First-principles data

compound	space group	system	functional	remark	activation energy for interstitial diffusion at equilibrium under Ta-rich conditions, referenced to the most stable site [eV]	activation energy for interstitial diffusion at equilibrium under C-rich conditions, referenced to the most stable site [eV]
C1 Ta1	Fm-3m	Co dissolved, rich limits set by the pure elements or spontaneous vacancies, ignoring other compounds	optB86b-vdW on r2SCAN geometries	not checked against measurements	4.74	4.85